Computed values

We ran r2SCAN+rVV10 on V2OF4 (C2/c, no. 15) and found that its formation enthalpy is -3.1 eV per atom.